{"formula": "FeO8SbSr4", "sg": "Cmmm", "xc": "r2SCAN+U", "E above hull [meV atom⁻¹]": 0.0, "ρ_calc [g/cc]": 5.51, "formation energy per atom including spin-orbit coupling [eV per atom]": -2.650}
{"formula": "cubic perovskite Cl3CsEu", "xc": "r2SCAN+rVV10", "E above hull [meV atom⁻¹]": 17, "cohesive energy Ec [eV per atom]": 4.04, "ρ_calc [g/cc]": 3.74}
{"formula": "BaNiO8S2", "sg": "C2/m", "xc": "r2SCAN+U", "E above hull [meV atom⁻¹]": 16, "ρ_calc [g/cc]": 3.93}
{"formula": "thorianite (O2Th)", "xc": "r²SCAN", "E above hull [meV atom⁻¹]": 0.0, "cohesive energy Ec [eV per atom]": 8.07, "ρ_calc [g/cc]": 9.98, "formation energy per atom including spin-orbit coupling [eV per atom]": -4.192, "expt.": "cohesive energy 8.022 eV per atom (heats of formation), density 10 g/cm³ (fluorite, theoretical density), formation enthalpy -1227 kJ/mol (thorianite, cubic, 298 K)"}